formula & symmetry & method & volume [Å³/atom] \\
\hline
Eu-Ag-Au compound EuAg$_3$Au$_2$ & Cmmm, orthorhombic & DFT-PBEsol & 20.2 \\